gas-phase dissociation Zr(SiH3)(NMe2)3⁻ → Zr(NMe2)3 + SiH3⁻ by ωB97M-V//ωB97X-D3(BJ) (remark: not checked against measurements) => dissociation energy D_0 1.66 eV
gas-phase dissociation Nb(tBu)Cl4⁺ (in loosely held pieces) → NbCl4 + tBu⁺ by ωB97M-V//ωB97X-D3(BJ) (remark: not checked against measurements) => dissociation energy D_0 0.38 eV
gas-phase dissociation AlMe2(hmds)⁻ → AlMe(hmds) + CH3⁻, hmds: bis(trimethylsilyl)amido by ωB97M-V//ωB97X-D3(BJ) (remark: not checked against measurements; the ion is at best metastable) => dissociation energy D_0 3.50 eV
the gas-phase dissociation GaCl2(NiPr2)⁺ → GaCl2⁺ + NiPr2 by ωB97M-V//ωB97X-D3(BJ) (remark: not checked against measurements; the ion is at best metastable) => dissociation energy D_0 3.40 eV